CoNiPt6 in I4/mmm by r2SCAN meta-GGA -> volume per atom 14.3 Å³/atom